Calculated properties

At the r2SCAN+rVV10 level, C32H32N2 (P-1, no. 2) shows a shortest C–H bond length of 1.08 angstrom, a nearest-neighbour spacing d(C–C) of 1.38 angstrom and a shortest C–N bond length of 1.38 angstrom.